Calculations on CsK2Ag3Bi2 (R-3m, No. 166) with hybrid DFT (HSE06) yield a computed least direct gap of 1.48 eV. Calculations on BiAl4Se5 (P1, No. 1) with hybrid DFT (HSE06) yield a computed least direct gap of 1.75 eV. With HSEsol, we obtain for Na3AuS2 (R-3c, No. 167) a computed least direct gap of 3.84 eV, a density of 3.99 g/cm³ and an energy above competing phases of -27 meV/atom. With hybrid DFT (HSE06), we obtain for Cs2Mg(TeO3)2 (R-3m) a computed least direct gap of 5.10 eV. Calculations on Sm2FeMoO6 (P2_1/c, No. 14) with hybrid DFT (HSE06) (remark: 4f levels left out) yield a computed least direct gap of 1.36 eV. With hybrid DFT (HSE06), we obtain for Th2CS2 (P-3m1, No. 164) a computed least direct gap of 1.29 eV. With hybrid DFT (HSE06), we obtain for Ca2CuZn2Sb3 (P-3m1) a computed least direct gap of 0.14 eV, a density of 5.32 g/cm³ and an energy above competing phases of 0 meV/atom. With DFT (r2SCAN), we obtain for K2IrH5 (Fmm2, No. 42) a computed least direct gap of 1.58 eV. Calculations on NbSiSeBr7 (C2, No. 5) with hybrid DFT (HSE06) yield a computed least direct gap of 2.31 eV. With DFT-PBE, we obtain for MnGeP2 (I-42d, No. 122) a computed least direct gap of 0.60 eV. Calculations on CrV2O5 (Cc, No. 9) with r2SCAN+U yield a computed least direct gap of 0.58 eV. With DFT (r2SCAN), we obtain for RbBi2F7 (P1, No. 1) a computed least direct gap of 5.12 eV.